Task: estimate the r2SCAN+SOC result for the (110) surface of CaYAuGe [F-43m] (7.5 Å film) (remark: doubtful).
Answer: electronic density of states near the Fermi level (within about 0.2 eV) 0.231 states/eV per atom